Computed values

Within DFT (r2SCAN), orthorhombic ordered Hf₀.₅Ti₀.₅NbO₄(1 0 0) surface (Imm2) (10.1 Å film) (remark: doubtful: a label or description may not fit the structure that was computed) is found to have an E_surf of 0.88 J/m².

orthorhombic MoNi₂(0 0 1) surface (Cmcm) (8.3 Å film) was studied in DFT (PBEsol), where its E_surf equals 2.57 J/m².

cubic MgTiIrAl(1 1 0) surface (F4̄3m) (4.4 Å film) was studied in r2SCAN+SOC, where its E_surf equals 1.68 J/m².

Within hybrid DFT (HSE06), rhombohedral BaLaTe₂(101̄0) surface (R3̄m) (6.7 Å film) (remark: doubtful: it includes the strain energy of another functional's geometry) is found to have an E_surf of 0.73 J/m².

Within DFT (PBEsol), triclinic MnIr₂Ni₆(1 0 0) surface (P1̄) (8.6 Å film) (remark: not the ground state) is found to have an E_surf of 3.20 J/m².

tetragonal Zr₈Bi(0 0 1) surface (I4/mmm) (4.2 Å film) was studied in r2SCAN+SOC (remark: doubtful: it includes the strain energy of another functional's geometry), where its E_surf equals 1.41 J/m².

The (100) surface of Ta4CoSi (I422) (12.2 Å film) was studied in DFT (r2SCAN), where its E_surf equals 3.31 J/m².

Within DFT (r2SCAN), the (10-11) surface of Nb6Ru7 (R-3m) (4.4 Å film) is found to have an E_surf of 2.64 J/m².

Within PET-OMat-S (machine-learned potential), monoclinic Au₄Cu₅Zn(1 0 0) surface (C2/m) (13.4 Å film) is found to have an E_surf of 1.14 J/m².

Within optB86b-vdW, the (11-20) surface of TaNbC (P3m1) (4.7 Å film) (remark: doubtful: it includes the strain energy of another functional's geometry) is found to have an E_surf of 3.51 J/m².

Within DFT (PBEsol), tetragonal V₈Ru(1 1 0) surface (I4/mmm) (6.3 Å film) is found to have an E_surf of 3.07 J/m².

Within WC, tetragonal Sc₂HfCu(1 1 0) surface (P4/mmm) (8.9 Å film) (remark: doubtful: it includes the strain energy of another functional's geometry) is found to have an E_surf of 1.39 J/m².

Within SCAN+rVV10, orthorhombic CaMgIn(0 0 1) surface (Pnma) (8.7 Å film) (remark: doubtful: it includes the strain energy of another functional's geometry) is found to have an E_surf of 0.92 J/m².

monoclinic Co₃In₂O₈(1 1 0) surface (C2/m) (4.9 Å film) was studied in DFT (r2SCAN), where its E_surf equals 1.37 J/m².

Within SevenNet-l3i5 (machine-learned potential), the (11-20) surface of CaLaAsSe (R3m) (12.8 Å film) is found to have an E_surf of 0.88 J/m².

Within DFT (PBEsol), the (11-20) surface of Cu3Al4 (R-3m) (5.6 Å film) is found to have an E_surf of 1.31 J/m².

The (100) surface of BaAuNiSn2 (P4/nmm) (9.4 Å film) was studied in DFT-LDA (remark: doubtful: it includes the strain energy of another functional's geometry), where its E_surf equals 0.91 J/m².

orthorhombic Sr₂Sn₂Bi(1 1 0) surface (Cmmm) (4.4 Å film) was studied in vdW-DF (remark: doubtful: it includes the strain energy of another functional's geometry), where its E_surf equals 0.58 J/m².

Within DFT (r2SCAN), the (110) surface of Cu2GeSe3 (Cmc21) (11.7 Å film) is found to have an E_surf of 0.34 J/m².

tetragonal TaCo₂Al₅(1 0 0) surface (I4/mmm) (7.8 Å film) was studied in r2SCAN+rVV10, where its E_surf equals 2.56 J/m².

CrB-type SrGe(0 0 1) surface (10.3 Å film) was studied in hybrid DFT (HSE06) (remark: doubtful: it includes the strain energy of another functional's geometry), where its E_surf equals 0.62 J/m².

The (10-10) surface of CoPt2Ni3 (P-3m1) (9.1 Å film) was studied in EAM (force field), where its E_surf equals 2.37 J/m².

Within hybrid DFT (HSE06), monoclinic CoVS₃(1 0 0) surface (P2₁/m) (17.5 Å film) (remark: doubtful: it includes the strain energy of another functional's geometry) is found to have an E_surf of 1.15 J/m².

orthorhombic AgCu₅(0 1 0) surface (Cmmm) (10.9 Å film) was studied in r2SCAN+SOC (remark: doubtful: it includes the strain energy of another functional's geometry), where its E_surf equals 1.79 J/m².

orthorhombic ordered Ba₀.₅Sr₀.₅Al(1 0 0) surface (Cmcm) (9.0 Å film) was studied in DFT (PBEsol), where its E_surf equals 0.68 J/m².

Within WC, the (100) surface of V2AuS4 (Imm2) (7.8 Å film) (remark: doubtful: it includes the strain energy of another functional's geometry) is found to have an E_surf of 1.19 J/m².

Within DFT (PBEsol), the (010) surface of Pd2Se3 (Pbcn) (6.5 Å film) is found to have an E_surf of 0.65 J/m².

monoclinic La₃CuO₆(1 1 0) surface (P2/m) (9.5 Å film) was studied in hybrid DFT (HSE06), where its E_surf equals 0.71 J/m².

Within DFT (r2SCAN), monoclinic Pt₈PdAl₂(1 0 0) surface (C2/m) (13.3 Å film) is found to have an E_surf of 2.01 J/m².

Within hybrid DFT (HSE06), hexagonal BaCuSi(112̄0) surface (P6̄m2) (12.3 Å film) (remark: doubtful: it includes the strain energy of another functional's geometry) is found to have an E_surf of 0.77 J/m².

The (001) surface of K2MoO2S2 (C2/c) (12.3 Å film) was studied in WC (remark: doubtful: it includes the strain energy of another functional's geometry), where its E_surf equals 0.16 J/m².

Within PET-OMat-S (machine-learned potential), tetragonal TaRuRhGe(1 0 0) surface (I4̄m2) (6.0 Å film) is found to have an E_surf of 2.11 J/m².